Computed values

Compound & Symmetry & Case & Functional & Remark & Result \\
\hline
substitutional F on the O site in amorphous Ga-Zn-O (Ga:Zn = 1:2) & - & at an O site originally bonded to Ga at 1.92 Å, Zn at 1.96 Å, Zn at 1.99 Å, Zn at 2.09 Å, Fermi level at the conduction band minimum, against ½F2 and ½O2 & HISS & a learned potential made the glass; not checked against measurements; one site in one model; the ion has left its site, so it's more like an interstitial near a neutral vacancy; includes a lasting rearrangement of the glass & energy of formation for charge state -1 -0.81 eV \\
SiHN(CH₃)₂ adsorbed on the (131) surface of C54-phase TiSi₂ with mixed Si/Ti termination (lattice parameters a < b < c) & - & - & rev-vdW-DF2 & this method missed its lab check & formation energy w.r.t. CH₄(g) + NH₃(g) + SiH₄(g) + H₂(g) -0.44 eV \\
O interstitial in amorphous In-Zn-O (In:Zn = 1:1) & - & at a site where it rests at charge 0 as a peroxide ion, with O bonded to Zn at 2.16 Å, In at 2.18 Å, In at 2.30 Å, and O bonded to Zn at 2.16 Å, In at 2.16 Å, In at 2.39 Å, Fermi level at the conduction band minimum, against ½O2 & r2SCAN & a learned potential made the glass; not checked against measurements, and a related check on crystals missed; a single hole may be bound too weakly; one site in one model; a lower form of another sort isn't counted & energy of formation for charge state -1 0.57 eV \\
V_O near the a-HfO₂/a-InGaZnO₄ interface & - & 2.0 Å into the amorphous InGaZnO4 from interface 2, at a site bonded to 2 Ga + 1 In + 1 Zn, Fermi level at the VBM of amorphous InGaZnO4, against O2 molecules & HISS & one site in one model; a nearby site is lower; a lower state of another sort isn't counted; not converged with the cell's size; a lower structure may be missing; not checked against measurements & formation energy for a defect charge of +2 -2.84 eV \\
COH adsorbed on the N termination of epsilon-TaN(10-11) & - & - & optB88-vdW//rev-vdW-DF2 & the same calculation in rev-vdW-DF2 missed its lab check & energy of formation from CH₄(g), H₂O(g) and H₂(g) 0.86 eV \\
AlHF adsorbed on the Al/Ni termination of NiAl(110) & - & - & optB88-vdW//rev-vdW-DF2 & the same calculation in rev-vdW-DF2 missed its lab check & E_form (ref. Al(s), HF(g)) -2.35 eV \\
an O vacancy in amorphous InGaZnO4 of low density (4.75 g/cm³) & - & mean over 4 sites with 3 In around the O site, Fermi level at the conduction band minimum, against ½O2 & HSE06 & a learned potential made the glass; not checked against measurements & energy of formation for charge state 0 3.08 eV \\
CH₃C(O)CC(CH₂)O on Mo(110) & - & - & RPBE//rev-vdW-DF2 & the same calculation in rev-vdW-DF2 missed its lab check & energy of formation from CH₄(g), H₂O(g) and H₂(g) 5.40 eV \\
CCHCHC adsorbed on Ni(111) & - & - & optB88-vdW//rev-vdW-DF2 & the same calculation in rev-vdW-DF2 missed its lab check & formation energy referenced to gas-phase CH₄ and H₂ 4.88 eV \\
surface-bound Al(N(CH₃)₂)(C₂H₅) on Al₃Sc (111), Al/Sc-terminated & - & - & r2SCAN+rVV10//rev-vdW-DF2 & the same calculation in rev-vdW-DF2 missed its lab check & ΔE_form (ref. Al(s), CH₄(g), NH₃(g), H₂(g)) 1.85 eV \\
substitutional N on the O site in amorphous In-Ga-O (In:Ga = 1:2) & - & at an O site originally bonded to Ga at 1.94 Å, Ga at 1.97 Å, In at 2.19 Å, Fermi level at the conduction band minimum, against ½N2 and ½O2 & r2SCAN & a learned potential made the glass; not checked against measurements, and a related check on crystals missed; a single hole may be bound too weakly; one site in one model & energy of formation for charge state 0 4.71 eV \\
substitutional Cl on the O site in amorphous In-Ga-O (In:Ga = 3:1) & - & at an O site originally bonded to In at 2.15 Å, In at 2.16 Å, In at 2.17 Å, In at 2.21 Å, Fermi level at the conduction band minimum, against ½Cl2 and ½O2 & HSE06 & a learned potential made the glass; not checked against measurements; one site in one model; in a larger cell the conduction band may take its electrons & energy of formation for charge state -1 4.16 eV \\
Ti(N(CH3)2)2Cl adsorbed on Al-terminated γ-TiAl(110) & - & - & optB88-vdW//rev-vdW-DF2 & the same calculation in rev-vdW-DF2 missed its lab check & E_f [Ti(s)/CH₄(g)/NH₃(g)/HCl(g)/H₂(g) references] -1.00 eV \\
interstitial O in amorphous In-Ga-Zn oxide (In:Ga:Zn = 1:1:2) & - & at a site where it rests at charge 0 as a peroxide ion, with O bonded to Zn at 2.01 Å, In at 2.17 Å, and O bonded to Zn at 1.97 Å, In at 2.29 Å, Fermi level at the conduction band minimum, against ½O2 & DD-PBE0 & a learned potential made the glass; not checked against measurements, and a related check on crystals missed; one site in one model; includes a lasting rearrangement of the glass & energy of formation for charge state -2 -2.12 eV \\
CH3N(CH3)CH2CHN(CH)CH3 adsorbed on Al/Co-terminated CoAl(110) & - & - & rev-vdW-DF2 & this method missed its lab check & energy of formation from CH₄(g), NH₃(g) and H₂(g) 5.09 eV \\
IrH on Ir(111) & - & - & r2SCAN+rVV10//rev-vdW-DF2 & the same calculation in rev-vdW-DF2 missed its lab check & E_form (ref. Ir(s), H₂(g)) 1.24 eV \\
cyclo[CCHCHCHCHCH] adsorbed on Cu(111) & - & - & r2SCAN+rVV10//rev-vdW-DF2 & the same calculation in rev-vdW-DF2 missed its lab check & formation energy referenced to gas-phase CH₄ and H₂ 7.53 eV \\
interstitial F in amorphous In-Ga-Zn-O with an In:Ga:Zn atomic ratio of 1:1:4 & - & at a site where it rests at charge -1 as a fluoride ion, with F bonded to Zn at 2.05 Å, In at 2.14 Å, Zn at 2.18 Å, Fermi level at the conduction band minimum, against ½F2 & HISS & a learned potential made the glass; not checked against measurements; one site in one model; includes a lasting rearrangement of the glass & energy of formation for charge state -1 -3.73 eV \\
substitutional fluorine impurity (F_O) in amorphous Ga₂O₃ & - & at an O site originally bonded to Ga at 1.79 Å, Ga at 1.86 Å, Ga at 1.98 Å, Fermi level at the conduction band minimum, against ½F2 and ½O2 & HSE06 & a learned potential made the glass; not checked against measurements; one site in one model & energy of formation for charge state +1 0.34 eV \\
substitutional N at the O site in a-InGaZnO with In:Ga:Zn = 2:1:1 & - & at an O site originally bonded to Ga at 1.87 Å, In at 2.05 Å, In at 2.14 Å, Fermi level at the conduction band minimum, against ½N2 and ½O2 & HSE06 & a learned potential made the glass; not checked against measurements, and a related check on crystals missed; one site in one model & energy of formation for charge state +1 5.88 eV; energy of formation for charge state -1 4.20 eV \\
adsorbed CH₃CH₂CH₂CH on Si-terminated CoSi₂(111) & - & - & optB88-vdW//rev-vdW-DF2 & the same calculation in rev-vdW-DF2 missed its lab check & formation energy referenced to gas-phase CH₄ and H₂ 2.46 eV \\
substitutional N at the O site in a-InGaZnO with In:Ga:Zn = 4:1:1 & - & at an O site originally bonded to In at 2.05 Å, In at 2.18 Å, In at 2.26 Å, In at 2.46 Å, Fermi level at the conduction band minimum, against ½N2 and ½O2 & HSE06 & a learned potential made the glass; not checked against measurements, and a related check on crystals missed; a single hole may be bound too weakly; one site in one model & energy of formation for charge state 0 4.65 eV \\
one added water molecule (whole or as two hydroxyls) in amorphous In-Ga oxide (In:Ga = 2:1) & - & at a site beside a void where it rests at charge 0 as two hydroxyls, with O bonded to Ga at 1.88 Å, Ga at 1.98 Å, and O bonded to In at 2.14 Å, In at 2.20 Å, Fermi level at the conduction band minimum, against water vapour & HSE06 & a learned potential made the glass; not checked against measurements, and a related check on crystals missed; without dispersion; one site in one model & energy of formation for charge state 0 -1.32 eV \\
interstitial F in amorphous In-Ga-Zn-O with an In:Ga:Zn atomic ratio of 5:1:6 & - & at a site where it rests at charge -1 as a fluoride ion, with F bonded to Zn at 2.12 Å, In at 2.12 Å, Fermi level at the conduction band minimum, against ½F2 & HSE06 (relaxed in HSE06) & a learned potential made the glass; not checked against measurements; one site in one model & energy of formation for charge state -1 -2.81 eV \\
interstitial O in amorphous In-Ga-Zn-O with an In:Ga:Zn atomic ratio of 3:1:2 & - & at a site where it rests at charge 0 as a peroxide ion, with O bonded to In at 2.12 Å, In at 2.20 Å, and O bonded to Zn at 2.03 Å, In at 2.19 Å, In at 2.27 Å, Fermi level at the conduction band minimum, against ½O2 & HISS & a learned potential made the glass; not checked against measurements, and a related check on crystals missed; one site in one model & energy of formation for charge state 0 0.87 eV; energy of formation for charge state -2 -1.25 eV \\
an O vacancy near the interface of SiO2 on Si(111) & - & 1.0 Å into the amorphous SiO2 from interface 2, at a site bonded to 2 Si, Fermi level at the VBM of Si, against O2 molecules & r2SCAN & one site in one model; not checked against measurements & formation energy for a defect charge of +1 7.34 eV; formation energy for a defect charge of 0 4.94 eV \\
nitrogen vacancy (V_N) in the vicinity of the Si₄O₅N₂/Si(001) interface & - & 3.7 Å into the amorphous Si4O5N2 from interface 2, at a site bonded to 3 Si, Fermi level at the VBM of Si, against N2 molecules & HSE06 & one site in one model; not checked against measurements & formation energy for a defect charge of 0 5.03 eV; formation energy for a defect charge of -1 5.86 eV \\
self-localized holes in the peroxide configuration (q = +2) in an amorphous In-Ga-O network with 1 In to every 1 Ga & - & on atoms within a few Å of an O site at the top of the valence band, originally bonded to Ga at 1.82 Å, Ga at 1.88 Å, In at 2.26 Å, Fermi level at the conduction band minimum, against the perfect film & HISS & a learned potential made the glass; not checked against measurements, and a related check on crystals missed; one site in one model & energy of formation for charge state +2 4.78 eV \\
CN adsorbed on C-precovered Rh(111) with 4.0 C atoms per nm² & - & 1.01 nm² cell & optB88-vdW//rev-vdW-DF2 & the same calculation in rev-vdW-DF2 missed its lab check on clean surfaces; the layer rearranges into a higher form than its reference, and a lower one may exist & energy of formation from CH₄(g), NH₃(g) and H₂(g) 2.58 eV; E_ads − E_ads(clean surface), positive if weaker 0.39 eV \\
substitutional N on the O site in amorphous In-Zn-O (In:Zn = 5:1) & - & at an O site originally bonded to In at 2.04 Å, In at 2.11 Å, In at 2.15 Å, Fermi level at the conduction band minimum, against ½N2 and ½O2 & r2SCAN & a learned potential made the glass; not checked against measurements, and a related check on crystals missed; one site in one model; the holes would rather be in the valence band & energy of formation for charge state +1 5.37 eV \\
HfN & Fm-3m & neutral N vacancy, rich limits set by the pure elements or spontaneous vacancies, ignoring other compounds & optB86b-vdW on r2SCAN geometries & not checked against measurements & energy of formation at Hf-rich chemical potentials 0.00 eV; energy of formation at N-rich chemical potentials 1.66 eV \\
CHCHCHCHCH adsorbed on Si-terminated PtSi(011) (axes b < a < c) & - & - & optB88-vdW//rev-vdW-DF2 & the same calculation in rev-vdW-DF2 missed its lab check & formation energy referenced to gas-phase CH₄ and H₂ 4.97 eV \\